DFT results

Q: What does PET-OMat-S (machine-learned potential) give for neutral gallium on the platinum site (next to 2 Ga) in Sr4Pt3Ga (#25) (32-atom simulation cell, with respect to the elemental phases)?
A: The energy of formation is 1.20 eV.

Task: estimate the r2SCAN+SOC result for a neutral yttrium vacancy (11-fold site) in Y6AlSb2 (#189) (27-atom simulation cell, with respect to the elemental phases) (remark: doubtful: it includes the strain energy of another functional's geometry).
Answer: energy of formation 1.79 eV